First-principles data

With DFT-r2SCAN, we obtain for Ca3CdO12Ti3Zr (#3) a minimum matching area on Si(001) within 2% lattice mismatch of 59 Å² and an ε_misfit on Si(001) (best simple lattice match) of 0.2 %.

Calculations on BaO2Sr (#166) with DFT-r2SCAN yield a volumetric mass density of 5.57 g/cc, an E_hull (compound itself excluded from the hull) of 23 meV per atom and a cohesive energy of 5.21 eV per atom.

Calculations on the Fm-3m TaN(100)/P4/nmm Ba2OTe(001) interface with r²SCAN+rVV10 (remark: this method failed a lab check: work of separation) yield a work of interfacial separation of 0.787 J/m2.

Calculations on an Au/amorphous HfSiO4 stack with r²SCAN with HSE06 band edges (remark: a learned potential made the glass; doubtful) yield a ΦBp of 3.78 eV.

With r²SCAN+rVV10 with HSE06 band edges, we obtain for I4/mmm TiAl3(101) deposited on P63/mmc LiNbO2(0001) (remark: this method failed a lab check: a barrier's change between two metals on one substrate) a ΦBn of 2.18 eV and a ΦBp of 0.183 eV.

Calculations on O6Y2 (#167) with DFT-r2SCAN yield a V/N of 12 Å3/atom.

Calculations on the Fm-3m AcH2(111)/Fm-3m LiCl(100) interface, fit 2 with r²SCAN+rVV10 yield a shortest film–substrate distance of 2.00 angstrom and an interface dipole potential of 0.0692 eV.

Calculations on I-4 Zr3Te(110) deposited on F-43m BeTe(110) with r²SCAN+rVV10 with HSE06 band edges (remark: this method failed a lab check: a barrier's change between two metals on one substrate) yield a ΦBn of 0.821 eV and a ΦBp of 1.56 eV.

With HSE06+SOC, we obtain for the ZnO/CdZnO (Cd content 6.25%) heterojunction on Cd0.0625Zn0.9375O(10−10) (remark: this method failed a lab check: barrier for holes) a ΔEv (ZnO relative to Cd0.0625Zn0.9375O) of 0.0125 eV.

Calculations on In0.9375Al0.0625As/AlSb on In0.125Al0.875Sb(110) with HSE06+SOC yield a ΔEc (AlSb relative to In0.9375Al0.0625As) of 1.57 eV, a ΔEv (In0.9375Al0.0625As relative to AlSb) of -0.149 eV, a computed band gap of In0.9375Al0.0625As of 0.0907 eV and a computed band gap of AlSb of 1.51 eV.

With r²SCAN with HSE06 band edges, we obtain for V3Si on Cd2SeTe(001) (remark: this method failed a lab check: a barrier's change between two contacts on one III–V crystal; this method failed a lab check: a barrier's change between two nitrides or other such compounds on Si or Ge) a ΦBn of -0.141 eV and a ΦBp of 1.24 eV.

With r²SCAN+rVV10, we obtain for the P3121 AlPO4(0001)/C2/c Nb2O5(100) interface, fit 2 a work of interfacial separation of 1.83 J/m2, a shortest film–substrate distance of 1.75 angstrom and an interface dipole potential of 1.73 eV.

Calculations on R-3c InF3(10-14) on Pa-3 MgSe2(110) with r²SCAN+rVV10 with HSE06 band edges yield a ΔEv (InF3 relative to MgSe2) of -4.69 eV and a ΔEc (InF3 relative to MgSe2) of -0.920 eV.

Calculations on the Pca21 HfO2(100)/P2/c ScTaO4(010) interface with r²SCAN+rVV10 yield a work of interfacial separation of 2.68 J/m2, a shortest film–substrate distance of 2.07 angstrom and an interface dipole potential of 0.916 eV.

With r²SCAN+rVV10 with HSE06 band edges, we obtain for Fm-3m LaBi(100) deposited on P-3m1 BaMg2Sb2(10-11) (remark: this method failed a lab check: a barrier's change between two metals on one substrate) a ΦBn of 0.745 eV and a ΦBp of 0.421 eV.

Calculations on the P-3m1 SnSe2(0001)/Pnma BaI2(001) interface with r²SCAN+rVV10 yield a work of interfacial separation of 0.239 J/m2, a shortest film–substrate distance of 3.50 angstrom and an interface dipole potential of 0.00510 eV.